Formula, System, Theory, Remark, ΔE for removal of neutral H2O to infinity (all atoms frozen) [eV]
"rearranged form of bare monoclinic HfO2(001), then modified (added HCl: 11.4 per nm²)", "recoil ejection of H2O from the surface, kick along the outward normal to the group H2O as a whole, which has 1 O-Hf bond to the surface and whose O lies 2.31 Å below the highest atom, 1.06 nm² cell at 0 K", HSE06 on r2SCAN geometries, not checked against measurements, 1.66